Ba3Ga10GeO20 (C2/m), (010) surface, ending in 2 O over 2 Ga by r2SCAN -> outer atoms move out from slab middle (O) 0.06 Å
Sc2(CN2)3 (R-3c), (10-11) surface, ending in CN2 over N by r2SCAN -> outer atoms move out from slab middle (C) 0.03 Å
CaPtGa(101) surface (#62), top layer Ca₂Pt, then Ga by r2SCAN -> outer atoms move out from slab middle (Ca) 0.04 Å, outer atoms move out from slab middle (Pt) -0.51 Å
MgCd2S3 (Cmc21), (110) surface, ending in MgCdS2 over Cd2S2 by r2SCAN -> outer atoms move out from slab middle (S) 0.11 Å, outer atoms move out from slab middle (Cd) -0.43 Å, outer atoms move out from slab middle (Mg) -0.40 Å
Cd2SnAs4 (Pnma), (101) surface, ending in Cd2As over As by r2SCAN+rVV10 -> outer atoms move out from slab middle (As) 0.11 Å, outer atoms move out from slab middle (Cd) -1.01 Å
wolframite-type MgWO4 (P2/c), (011) surface, ending in O over Mg by r2SCAN -> outer atoms move out from slab middle (O) -0.06 Å
CaAg₂(CO₃)₂(011̄5) surface (#148), top layer O, then O and O by r2SCAN -> outer atoms move out from slab middle (O) -0.23 Å
BaAg₂BiP(100) surface (#129), top layer BaAg₂BiP, then BaAg₂BiP by r2SCAN+rVV10 -> outer atoms move out from slab middle (Ba) -0.20 Å, outer atoms move out from slab middle (Bi) 0.19 Å, outer atoms move out from slab middle (P) -0.14 Å
Mg₄MnO₅(312̄) surface (#12), top layer Mg₄MnO₅, then Mg₄MnO₅ by r2SCAN+U -> outer atoms move out from slab middle (O) 0.01 Å, outer atoms move out from slab middle (Mg) -0.04 Å, outer atoms move out from slab middle (Mn) 0.06 Å
Ti₂TaO₆(110) surface (#102), top layer 3 O, then Ti₄Ta₂O₆ by r2SCAN+U -> outer atoms move out from slab middle (O) -0.05 Å
Al8Ge (I4/mmm), (301) surface, ending in Al8Ge over Al8Ge by r2SCAN -> outer atoms move out from slab middle (Al) 0.06 Å, outer atoms move out from slab middle (Ge) 0.12 Å
La₂Ga₂Te(011̄5) surface (#166), top layer Ga, then La by r2SCAN+rVV10 -> outer atoms move out from slab middle (Ga) -0.08 Å
SrRu₂As₂(001) surface (#139), top layer a half layer of Sr, then As by r2SCAN -> outer atoms move out from slab middle (Sr) -0.45 Å
WO(SO₄)₂(110) surface (#14), top layer 2 O (out of 3 O), then O, O (out of 3 O) and OS by r2SCAN+rVV10 -> outer atoms move out from slab middle (O) 0.03 Å
V₆Ni₁₆Si₇ G-phase(100) surface, top layer a half layer of Si, then V by r2SCAN -> outer atoms move out from slab middle (Si) -0.34 Å
BaCu₂As₂(001) surface (#139), top layer a half layer of Ba, then As by r2SCAN -> outer atoms move out from slab middle (Ba) -0.46 Å
zircon-type LaVO₄(110) surface, top layer 2 O, then LaV by r2SCAN -> outer atoms move out from slab middle (O) -0.01 Å
Fe₂AlB₂ MAB phase(001) surface, top layer a half layer of Fe, then AlB₂ by r2SCAN -> outer atoms move out from slab middle (Fe) -0.13 Å
AsTeSe (C2/m), (51-2) surface, ending in As (out of AsTeSe) over TeSe (out of AsTeSe) and AsTeSe by r2SCAN+rVV10 -> outer atoms move out from slab middle (As) -0.16 Å
Sc₃MoO₆(101̄1) surface (#148), top layer a half layer of Mo, then O by r2SCAN+U -> outer atoms move out from slab middle (Mo) 0.07 Å
Ca₂Cu(100) surface (#62), top layer Cu, then 2 Ca by r2SCAN+rVV10 -> outer atoms move out from slab middle (Cu) -0.55 Å
GdMg₂(100) surface (#227), top layer a half layer of Mg, then Gd by r2SCAN -> outer atoms move out from slab middle (Mg) -0.12 Å
Mn₂Co₂₁B₆(100) surface (#225), top layer a half layer of Mn, then B by r2SCAN -> outer atoms move out from slab middle (Mn) -0.15 Å
Ba5Sb3F (I4/mcm), (112) surface, ending in half a plane of Ba2F2 over Ba by r2SCAN+rVV10 -> outer atoms move out from slab middle (Ba) -0.40 Å, outer atoms move out from slab middle (F) -0.20 Å